First-principles data

fluorinated α-Al$_2$O$_3$(0001) with 15.3×10¹⁴ F/cm², ligand transfer F* + TiCl4 → Cl* + TiFCl3, which hands Cl to a top Al atom (originally bonded to 3 O and 3 F; already with 2 Cl in place of as many F), surface unit cell of 1.37 nm² by r²SCAN+rVV10 => ΔZPE_ads (before reaction) 0.01 eV
bare p(2×2)-reconstructed Si$_{0.5}$Ge$_{0.5}$(100) with buckled dimers, etch step SF4(g) → F (on 1 Si) + SF3 (on 1 Ge) (SF4 breaking its S-F bond), 1.22 nm² supercell by r²SCAN+rVV10 (remark: one random arrangement of the alloy) => zero-point vibrational energy (ZPVE) correction to the pre-reaction adsorption energy 0.01 eV, ΔZPE of reaction, from isolated reactants to product 0.00 eV
(101) face of α-cristobalite (SiO$_2$) bearing 4.9 NH$_2$ per square nanometre, reaction N-H* + MgCp2 → N-Mg(C5H5)* + CpH (first ligand exchange), 1.63 nm² surface cell by r²SCAN+rVV10 (remark: a ligand has slipped in that state; the surface is metastable, as it has a lower form) => ΔZPE of adsorption prior to reaction 0.05 eV
dimer-reconstructed Si(100)-(2×1) surface with each dimer atom capped by one Cl, etch step (*Si)2SnCl2 + Cl(g) → (*Si)SnCl3 + *Si• (Cl• breaking the Sn-Si back bond, from the Sn side; once the site has reacted with 1 Cl2; Sn in place of the reacting Si atom), surface unit cell of 1.18 nm² by r²SCAN+rVV10 (remark: includes the strain of a crowded layer; without the halogen atom's spin-orbit coupling) => ΔZPE_ads (before reaction) 0.01 eV, ΔZPE of reaction (separated reactants → product) 0.03 eV
(10$\bar{1}$0)-oriented AlN surface, otherwise free of adsorbates, reaction N2H4(g) + H* → N2H3* + H2(g) (exchange with a surface group; the molecule's H atom bonds to the surface group's H atom, and the rest of the molecule stays on the surface) at a surface Al atom, 1.23 nm² surface cell by r²SCAN+rVV10 => ΔZPE of adsorption prior to reaction 0.07 eV, zero-point contribution to the reaction energy, with reactants and products each at infinite separation -0.19 eV
hydrogen-passivated Ge(100)-2×1 surface with one hydrogen atom on each dimer atom, etch step (*Ge)2(*GeH)GeBr + Br2(g) → (*Ge)2GeBr2 + *GeHBr (Br2 breaking the Ge-Ge dimer bond), 1.28 nm² supercell by r²SCAN+rVV10 => zero-point vibrational energy (ZPVE) correction to the pre-reaction adsorption energy 0.01 eV, ΔZPE of reaction, from isolated reactants to product 0.03 eV
a-InGaZnO$_4$ (6.9 OH/nm²), reaction O-H* + InMe2(dmp) → O-InMe(dmp)* + CH4 (first ligand exchange; dmp = 3-dimethylaminopropyl), 1.16 nm² surface cell by r²SCAN+rVV10 (remark: a bond of the adsorbed molecule has already changed; includes a rearrangement of the surface; one patch of a glass that a learned potential made) => ΔZPE of adsorption prior to reaction 0.01 eV
H-terminated Ge(001)-(2×1) except at the reaction site, reaction SiH2Cl2(g) → SiHCl2* + H* (dissociative adsorption; SiHCl2 goes to the Sn atom and H to the Ge atom) at the two atoms of one dimer (bare Ge and bare Sn), surface cell area 2.56 nm² by r²SCAN+rVV10 => zero-point vibrational energy (ZPVE) correction to the adsorption energy of the reactant before it reacts 0.01 eV